First-principles data

The reaction O-GaMe2* + AcOH → O-GaMe(OAc)* + CH4 (co-reactant's ligand exchange; following O-H* + GaMe3 → O-GaMe2* + CH4; the grafted Ga is bonded to one O and one OH of the surface) on SiO₂(101) (α-cristobalite, 4.9 single silanols/nm²) (1.63 nm² supercell) was studied in RPBE//r2SCAN+rVV10 (remark: not checked against measurements; includes a rearrangement of the surface), where its adsorption energy E_ads of the reactant (negative = exothermic) equals -0.42 eV.